Calculated properties

- LiNiCr(PO4)2 (Pmma): r2SCAN+U D$_{calc}$ 3.91 g/cm³, formation energy with respect to competing phases 26 meV atom⁻¹
- VMoO$_5$F (P2$_1$): r2SCAN+U D$_{calc}$ 3.99 g/cm³, formation energy with respect to competing phases 34 meV atom⁻¹
- HfZr2Se6 (P-31m): r2SCAN+rVV10 D$_{calc}$ 6.04 g/cm³, formation energy with respect to competing phases 0 meV atom⁻¹, cohesive energy per atom 5.43 eV per atom
- Pt$_5$SeS$_4$ (P4$_2$/m): r2SCAN meta-GGA D$_{calc}$ 10.21 g/cm³, formation energy with respect to competing phases 11 meV atom⁻¹, cohesive energy per atom 4.78 eV per atom
- Mg3AlN3 (R3m): r2SCAN meta-GGA D$_{calc}$ 2.85 g/cm³, formation energy with respect to competing phases 71 meV atom⁻¹, cohesive energy per atom 4.35 eV per atom [lab value: Mg3AlN3 (hexagonal): density = 2.8 g/cm³]
- Ba$_9$La$_2$Ti$_{12}$O$_{36}$ (Cm): r2SCAN meta-GGA D$_{calc}$ 5.82 g/cm³, formation energy with respect to competing phases 22 meV atom⁻¹, cohesive energy per atom 6.56 eV per atom
- W$_3$O$_6$(P$_2$O$_7$) (P$\bar{6}$2m): r2SCAN+rVV10 D$_{calc}$ 5.41 g/cm³, formation energy with respect to competing phases 38 meV atom⁻¹, cohesive energy per atom 6.16 eV per atom, total DOS at the Fermi energy 0.14 per eV per atom
- Pr$_6$YGa (P4/mmm): r2SCAN meta-GGA D$_{calc}$ 6.12 g/cm³, formation energy with respect to competing phases 43 meV atom⁻¹, total DOS at the Fermi energy 0.74 per eV per atom
- Ti$_2$ReSi$_6$ (C222): r2SCAN meta-GGA D$_{calc}$ 6.18 g/cm³, formation energy with respect to competing phases 27 meV atom⁻¹, cohesive energy per atom 5.46 eV per atom, total DOS at the Fermi energy 0.32 per eV per atom
- Ca$_2$Nb$_2$O$_6$F (I4$_1$22): r2SCAN meta-GGA D$_{calc}$ 4.47 g/cm³, formation energy with respect to competing phases 62 meV atom⁻¹, cohesive energy per atom 6.40 eV per atom, total DOS at the Fermi energy 0.23 per eV per atom
- TiTe5 (Cmcm): r2SCAN+rVV10 D$_{calc}$ 5.94 g/cm³, formation energy with respect to competing phases 5 meV atom⁻¹, cohesive energy per atom 3.32 eV per atom, total DOS at the Fermi energy 0.11 per eV per atom
- Si$_2$O(O$_2$)$_3$ (R$\bar{3}$m): r2SCAN meta-GGA D$_{calc}$ 1.79 g/cm³, formation energy with respect to competing phases 639 meV atom⁻¹, cohesive energy per atom 4.63 eV per atom
- KLa$_2$Sc$_2$Ru$_2$As$_2$O$_5$ (I4/mmm): r2SCAN meta-GGA D$_{calc}$ 6.17 g/cm³, formation energy with respect to competing phases -15 meV atom⁻¹, cohesive energy per atom 6.12 eV per atom, total DOS at the Fermi energy 0.12 per eV per atom
- hexagonal ZrO (P-62m): r2SCAN meta-GGA D$_{calc}$ 6.92 g/cm³, formation energy with respect to competing phases -42 meV atom⁻¹, cohesive energy per atom 7.17 eV per atom, total DOS at the Fermi energy 0.02 per eV per atom
- AcTaO$_4$ (I4$_1$/a): r2SCAN meta-GGA D$_{calc}$ 8.54 g/cm³, formation energy with respect to competing phases 29 meV atom⁻¹, cohesive energy per atom 7.28 eV per atom
- Ba$_4$Pd$_2$Ge (I$\bar{4}$2d): r2SCAN meta-GGA D$_{calc}$ 5.68 g/cm³, formation energy with respect to competing phases 64 meV atom⁻¹, cohesive energy per atom 3.44 eV per atom
- RaPo (Fm$\bar{3}$m): r2SCAN+rVV10 D$_{calc}$ 7.28 g/cm³, formation energy with respect to competing phases -265 meV atom⁻¹, cohesive energy per atom 3.81 eV per atom
- PbInSeI (Pmmn): r2SCAN+rVV10 D$_{calc}$ 6.85 g/cm³, formation energy with respect to competing phases 60 meV atom⁻¹, cohesive energy per atom 3.00 eV per atom
- SiB$_2$O$_5$ (P2$_1$2$_1$2$_1$): r2SCAN meta-GGA D$_{calc}$ 2.78 g/cm³, formation energy with respect to competing phases 82 meV atom⁻¹, cohesive energy per atom 6.51 eV per atom
- MgHfNi4 (F-43m): r2SCAN meta-GGA D$_{calc}$ 9.34 g/cm³, formation energy with respect to competing phases 2 meV atom⁻¹, cohesive energy per atom 4.83 eV per atom, total DOS at the Fermi energy 0.67 per eV per atom
- Nd2Cd6S9 (P-31m): r2SCAN meta-GGA D$_{calc}$ 4.63 g/cm³, formation energy with respect to competing phases 52 meV atom⁻¹
- monoclinic tungsten(IV) oxide (P2$_1$/c): r2SCAN+U D$_{calc}$ 10.56 g/cm³ [lab value: density = 10.82 g/cm³ (MoO2 type, monoclinic, X-ray)]
- OsO2 (Pbcn): r2SCAN meta-GGA D$_{calc}$ 11.90 g/cm³, formation energy with respect to competing phases 34 meV atom⁻¹, cohesive energy per atom 5.61 eV per atom, total DOS at the Fermi energy 0.37 per eV per atom [lab value: OsO2 (P42/mnm): cohesive energy = 5.47 eV per atom (heats of formation); OsO2 (phase not stated): density = 11.4 g/cm³ (tetragonal)]
- YIn$_2$N$_3$ (Cmc2$_1$): r2SCAN meta-GGA D$_{calc}$ 6.10 g/cm³, formation energy with respect to competing phases 83 meV atom⁻¹, cohesive energy per atom 4.52 eV per atom